Simulation summary

| Crystal | System | Theory | Remark | Initial-state Ga 1s binding-energy shift (relative to its element's mean in the defect-free film) [eV] | Initial-state Ga 1s binding-energy shift (relative to the same atom without the defect) [eV] |
|---|---|---|---|---|---|
| amorphous Ga-Zn oxide (Ga:Zn = 5:1) | Ga atom (bonded to 4 O; 2.25 Å from the defect) at an O vacancy (charge +2; the missing O was bonded to 3 Ga; nearest metals Ga at 2.3 Å, Ga at 2.3 Å, Ga at 2.9 Å, Ga at 3.0 Å and Zn at 3.3 Å) | r2SCAN | not checked against measurements; a learned potential made the glass; includes a lasting rearrangement of the glass; without the cell's charged background, about 0.2 eV higher per unit of positive charge; with the core hole its sign may differ | 0.60 | 0.56 |
| amorphous In-Ga-Zn oxide (In:Ga:Zn = 1:4:1) | Ga atom (with a share of the trapped electrons; neighbours O at 1.92, 2.01, 2.04 and 2.11 Å; nearest metal Zn at 2.73 Å; 1.56 Å from the defect) at an O vacancy (charge 0; the missing O was bonded to 2 Ga and 1 Zn; nearest metals Ga at 1.6 Å, Zn at 1.7 Å, Ga at 2.2 Å, Ga at 2.6 Å and In at 3.3 Å) | r2SCAN | not checked against measurements; a learned potential made the glass; with the core hole its sign may differ | -0.06 | 0.16 |
| am-Ga2O3 | Ga atom (bonded to 5 O; 3.80 Å from the defect) at interstitial H (charge -1; as H on metal; nearest metals Ga at 1.5 Å, Ga at 2.4 Å, Ga at 3.1 Å, Ga at 3.2 Å and Ga at 3.3 Å) | r2SCAN | not checked against measurements; a learned potential made the glass; usually not the lowest form at this charge; without the cell's charged background, about 0.2 eV higher per unit of positive charge; with the core hole its sign may differ | -0.37 | -0.26 |
| amorphous Ga-Zn mixed oxide with a molar Ga-to-Zn ratio of 2:1 | Ga atom (bonded to 4 O; 4.00 Å from the defect) at an O vacancy holding one H (charge +1; as H on metal; the missing O was bonded to 2 Ga and 2 Zn; nearest metals Ga at 2.2 Å, Zn at 2.4 Å, Ga at 2.4 Å, Zn at 2.6 Å and Ga at 3.5 Å) | r2SCAN | not checked against measurements; a learned potential made the glass; without the cell's charged background, about 0.2 eV higher per unit of positive charge; with the core hole its sign may differ | -0.27 | 0.05 |
| amorphous Ga-Zn mixed oxide with a molar Ga-to-Zn ratio of 1:1 | Ga atom (bonded to 4 O; 3.77 Å from the defect) at interstitial H (charge -1; as H on metal; nearest metals Ga at 1.6 Å, Zn at 1.7 Å, Zn at 2.7 Å, Ga at 2.7 Å and Ga at 3.2 Å) | r2SCAN | not checked against measurements; a learned potential made the glass; usually not the lowest form at this charge; includes a lasting rearrangement of the glass; without the cell's charged background, about 0.2 eV higher per unit of positive charge; with the core hole its sign may differ | 0.16 | 0.10 |
| amorphous In-Ga mixed oxide with a molar In-to-Ga ratio of 1:2 | Ga atom (neighbours O at 1.84, 1.90 and 1.94 Å; H at 1.53 Å; nearest metal Ga at 3.02 Å; 1.53 Å from the defect) at an O vacancy holding one H (charge -1; as H on metal; the missing O was bonded to 3 Ga; nearest metals Ga at 1.6 Å, In at 2.2 Å, Ga at 2.3 Å, Ga at 2.9 Å and Ga at 3.4 Å) | r2SCAN | not checked against measurements; a learned potential made the glass; metals trap two of the electrons, and in HSE06 such forms are almost never as stable as charge +1; without the cell's charged background, about 0.2 eV higher per unit of positive charge; with the core hole its sign may differ | -0.13 | -0.51 |